DFT results

## Mn2FeCo in Pmm2, substitutional copper impurity at the iron site (Cu_Fe), 1 in every 8 substituted
DFT (PBEsol) results
DOS near EF (about ±0.4 eV): 1.193 states/eV per atom

## YPt2Ge in Pnma, (110) surface, 7.6 Å film
r2SCAN+SOC results
calculated band gap: 0.00 eV